* neutral Ge atom interacting with a neutral Hf atom in vacuum, b = 0 trajectory on the lowest electronic state found, as a function of relative translational energy: scalar-relativistic r2SCAN (remark: not checked against measurements) minimum interatomic separation R$_{min}$ in a collision at 300 eV 0.885 angstrom, minimum interatomic separation R$_{min}$ in a collision at 1000 eV 0.661 angstrom, minimum interatomic separation R$_{min}$ in a collision at 3000 eV 0.4854 angstrom
* Al adatom on Al/Mo-terminated A15 Mo3Al(100), ideal surface with the energetically preferred termination: PBEsol (remark: the same calculation in r2SCAN missed its lab check on pure metals' adatoms; this ideal face wouldn't be stable in equilibrium) E$_{mig}$ along the slower of two orthogonal surface directions 1.37 eV, activation energy for migration along the faster of two orthogonal surface axes 1.18 eV
* reactant complex of the gas-phase reaction Hf(CH3O)3Cp + HOSiH2OSiH2OH → Hf(OSiH2OSiH2OH)(CH3O)2Cp + CH3OH, singlet; second reactant: a molecular model of a pair of neighbouring silanols; surface modeled: silica: ωB97X-D3(BJ) Hf-O internuclear distance for the bond broken in going from reactants to products 1.95 angstrom, Mayer bond index of the Hf-O bond that the reaction cleaves 1.04, H-O internuclear distance for the bond broken in going from reactants to products 0.97 angstrom, Mayer bond index of the H-O bond that the reaction cleaves 0.91, Hf–O separation for the bond created by the reaction 2.24 angstrom, Hf-O MBO (bond formed on reaction) 0.35
* Ti (P63/mmc), close-packed steps (A and B in turn) on the (0001) surface, unreconstructed, one layer high, from the vicinal (01-16) surface with terraces 7.5 Å wide, mean of two alternating steps: LDA on rescaled PBEsol geometries (remark: such dipoles came out smaller than the few measured ones) electric dipole moment of one repeat length of step (positive for work function change ΔΦ < 0) 0.334 D
* an O vacancy in amorphous In-Ga-Zn oxide (In:Ga:Zn = 1:1:4), 156-atom sample no. 2: DD-PBE0 (remark: a learned potential made the glass; not checked against measurements; corrected for the glass's own relaxation) (+2/0) charge transition level below the conduction band minimum, between the most stable site of each charge state -0.02 eV
* the gas-phase dissociative ionization e⁻ + AlCl(NH3) → AlCl⁺ + NH3 + 2 e⁻: B2GP-PLYP-D3(BJ)//ωB97X-D3(BJ) (remark: not checked against measurements) 0 K thermochemical limit for the reaction 9.56 eV
* the reaction MoO(NH)(OH)* → MoO(OH)N* + H* on Mo/N-terminated β-Mo2N(001): harmonic transition-state theory on RPBE//rev-vdW-DF2 decadic logarithm of the forward rate coefficient in s⁻¹ at 200 °C 4.8, decadic logarithm of the forward rate coefficient in s⁻¹ at 300 °C 6.2, decadic logarithm of the forward rate coefficient in s⁻¹ at 400 °C 7.2, log₁₀(k_−1/s⁻¹), reverse step, per site with θ = 1 for each reacting adsorbate, T = 300 °C 2.2
* SiH(ads) on SiCl-precovered Rh(111) with a SiCl areal density of 7.0 × 10^14 cm⁻², slab area 1.01 × 10⁻¹⁴ cm² per cell: RPBE//rev-vdW-DF2 (remark: the same calculation in rev-vdW-DF2 missed its lab check on clean surfaces) formation energy referenced to gas-phase SiH$_{4}$ and H$_{2}$ -1.08 eV, change in adsorbate binding energy from the clean surface (positive = weakened, negative = strengthened) 0.31 eV
* Σ31 (651)[-111] symmetric tilt grain boundary in bcc W: PBEsol + SOC + Landauer transport (remark: the same calculation in r2SCAN missed its lab check) Sharvin-corrected specific resistance 1.17 fΩ m², mean electron reflectivity 47.1 %, area-normalized Landauer conductance 0.4033 ×10¹⁵ S/m²
* reaction Ru(chd)(CO)* → Ru(CO)* + chd* on Ru/Si-terminated CsCl-type RuSi(110), chd: 1,3-cyclohexadiene: RPBE//rev-vdW-DF2 (remark: this method puts whole depositions too far uphill) reaction energy for separately adsorbed reactants and products 1.20 eV
* hydroxylated monoclinic HfO2(001), with 7.6 bridging OH per nm², reaction O-H* + AlMe2Cl → O-AlMeCl* + CH4 (first ligand exchange), 1.06 nm² cell: r2SCAN+rVV10 ZPE correction to the activation barrier, relative to the adsorbed state -0.10 eV, ZPE contribution to the saddle-point energy relative to the separated reactants -0.05 eV, zero-point correction to E$_{ads}$ before reaction 0.06 eV, zero-point correction to ΔE$_{rxn}$, from the separated reactants to the separated products 0.02 eV
* hydrolysis of Si(OH)$_{3}$–NHBH$_{2}$ (a cluster mimicking SiBN) at the Si–N bond promoted by H$_{3}$PO$_{4}$(aq), with 3 extra water molecules treated explicitly, 1 mol L⁻¹ etchant, direct pathway involving no adduct: ωB97M-V/SMD//B3LYP-D4 (remark: this method missed its lab check; the change with temperature is unreliable; ωB97M-V's Si-N barriers are far below those from measured etch rates) Gibbs free energy barrier at 80 °C (largest rise from the reactants or any preceding minimum) 103.5 kJ/mol, per-bond log10 TST rate (rate in s⁻¹) for 1 M etchant at T = 80 °C -2.4, Gibbs free energy barrier at 160 °C (largest rise from the reactants or any preceding minimum) 118.7 kJ/mol, per-bond log10 TST rate (rate in s⁻¹) for 1 M etchant at T = 160 °C -1.4
* Hf-substituted wurtzite AlN (cation-site fraction 6.25%) with compensating cation vacancies (cation-site fraction 2.08%), zero stress, single Al$_{44}$Hf$_{3}$N$_{48}$ SQS, monodomain state: r2SCAN+rVV10 (remark: this method missed its lab check) d$_{33}$ 7.0 pm/V, d$_{31}$ -2.6 pm/V, d$_{15}$ -2.9 pm/V, d33,f (clamped film, along c) 5.22 pm/V
* amorphous In-Ga-Zn oxide (In:Ga:Zn = 1:3:2), Zn atom (bonded to 4 O; to 5 O without the defect; 2.74 Å from the defect) at an O vacancy (charge 0; the missing O was bonded to 1 In, 1 Ga and 2 Zn; nearest metals Ga at 1.4 Å, Zn at 1.4 Å, In at 2.5 Å, Zn at 2.7 Å and Zn at 3.4 Å): HSE06 on r2SCAN geometries (remark: such values missed their lab check; a learned potential made the glass) nuclear quadrupole coupling constant C_Q of ⁶⁷Zn 27.7 MHz
* molybdenum disilicide (I4/mmm, tetragonal), suspended (001)-oriented film, 1.17 nm in thickness,, atomic layers: 9, termination: Si on Mo (both surfaces), as-cut outer layer spacing: 1.29 Å, adsorbate: Cl (ordered, top surface), coverage: 9.7 atoms/nm², temperature: 300 K, current direction: [110]: RPBE on rescaled r2SCAN geometries (remark: not checked against measurements; the adsorbed atoms are so close that they probably repel and overlap) conductance per unit width in the ballistic limit 5.58 G₀/nm, ballistic electrical conductance divided by cross-section area 0.366 ×10¹⁵ S/m², ballistic conductance per unit area relative to bulk 3.16, fraction of bulk conductivity at the same constant scattering time 2.25, ballistic conductance relative to the clean film along the same crystal direction 1.49
* MgAl2O4 spinel (Fd-3m), Na on Mg's site: HSE06 (remark: a lower state may be missing; the carriers may be the host's own; a charge may not be stable; a further charge may be stable; not checked against measurements) most positive stable charge state 1 e
* zinc-blende GeSi, Zn replacing Si, optimal growth conditions for doping, Zn at 0 eV and Si at 0 eV on a chemical-potential scale where the pure elements are 0: r2SCAN with HSE06 band edges (remark: not checked against measurements) formation energy E$_{f}$ of the defect with charge 0 for a Fermi level at the top of the valence band 1.60 eV, formation energy E$_{f}$ of the defect with charge -1 for a Fermi level at the top of the valence band 1.83 eV, formation energy E$_{f}$ of the defect with charge -2 for a Fermi level at the top of the valence band 2.30 eV, E$_{form}$ (E$_{F}$ at midgap) 1.21 eV
* the aqueous cleavage of the Si-O bond of Si(OH)-O at a corner of the cage Si4O6, whose other corners bear H (a cluster model of SiO2) by OH⁻, 3 further explicit waters, etchant at 1 mol/L, associative path: ωB97M-V/SMD//B3LYP-D4 (remark: this method missed its lab check) ΔG of the reactant complex vs. separated reactants (25 °C) -35.9 kJ/mol, ΔG$_{TS1}$ vs. isolated reactants (Si–O bond making plus 2 H transfers, T = 25 °C) 29.0 kJ/mol, ΔG of the adduct intermediate with respect to the separate reactants at 25 °C -27.3 kJ/mol, relative free energy of TS2 at 25 °C (Si-O cleavage, separated reactants taken as zero) -19.9 kJ/mol, ΔG$_{PC}$ relative to isolated reactants (T = 25 °C) -92.5 kJ/mol
* parallel bilayer of MoSi2N4 midway between AbBcBbA BcCaCcB and AbBcBbA CaAbAaC stacking, planes listed from the bottom, A/B/C for anions, doped via symmetric top and back gates, Fermi-Dirac smearing of 300 K, atomic coordinates frozen: LDA (remark: not checked against measurements) electronic free energy relative to AbBcBbA BcCaCcB stacking with 3×10¹³ electrons per cm² 9.74 meV per unit cell
* the aqueous cleavage of the Ta-O bond of TaO(OH)2-OTaO(OH)2 (a cluster model of Ta2O5) by HF with H3O⁺, 3 further explicit waters, etchant at 1 mol/L, its parts already together, an alternative to the lowest path found, a path on which the metal first binds the new group: PBE0-D3(BJ)/SMD//B3LYP-D4 (remark: this method missed its lab check; the metal has fewer neighbors than in many solids, so may react far more easily than its film; the metal may hold too few waters; ωB97M-V's barriers on metals are below measured ones; forms with a further bridge, which can be much lower, were left out) Gibbs free energy barrier at 25 °C (largest rise from the reactants or any preceding minimum) 73.1 kJ/mol
* the gas-phase dissociative electron attachment e⁻ + ReO2(NMe2) → ReO(NMe2) + O⁻: B2GP-PLYP-D3(BJ)//ωB97X-D3(BJ) (remark: not checked against measurements) 0 K thermochemical limit for the reaction 6.14 eV
* Si3N4 on the polar faces of GaN, Ga atom (bonded to 3 N at 1.86 to 1.88 Å; 0.0 Å from the defect's centre; 1.1 Å into the GaN from the interface at the Ga face (0001) of GaN) at a Ga dangling bond (backed by three N) (charge +1; 1.1 Å into the GaN from the interface at the Ga face (0001) of GaN) in a stack: r2SCAN ΔSCF on HSE06 geometries (remark: atoms' shifts narrowly missed their lab check; one small model of the interface) Ga 2p core-level shift relative to the same atom in the defect-free structure 1.30 eV
* zinc-blende indium arsenide (F$\bar{4}$3m, cubic), Hf replacing In, q = +1, n$_{def}$ = 1 × 10²⁰ cm⁻³, no scattering by free carriers: PBEsol (partly with r2SCAN force constants) + T-matrix and Boltzmann transport (remark: the same calculation in r2SCAN missed its lab check on dopants that give free carriers; the defect's scattering is probably a little low; the host's gap nearly or wholly closes in this functional) lattice thermal conductivity at 300 K with defect scattering from force-constant changes only 13.2 W/m·K
* 4H-silicon carbide, defect pair of a F interstitial and a F interstitial, 4H host, defect charge 0: r2SCAN (remark: such values missed their lab check; the frozen core may make Si's shifts 10 to 20% too large) defect-induced change in the 2p binding energy of one silicon atom 1.4 Å from the center of the defect (initial-state model, relative to the perfect crystal) 1.02 eV, defect-induced change in the 2p binding energy of one silicon atom 2.2 Å from the center of the defect (initial-state model, relative to the perfect crystal) 0.22 eV, initial-state Si 2p core-level binding-energy shift relative to the perfect crystal, averaged over 2 atoms 2.8 Å from the defect center (3rd highest value among 3 site types at that distance) 0.06 eV, silicon 2p initial-state chemical shift in binding energy, referenced to the perfect lattice, for the atom with the 2nd highest value among 3 distinct kinds lying 2.8 Å from the centre of the defect 0.19 eV, initial-state Si 2p BE shift vs. pristine bulk (one atom at 2.8 Å from the defect center, highest-valued of 3 distinct environments there) 0.26 eV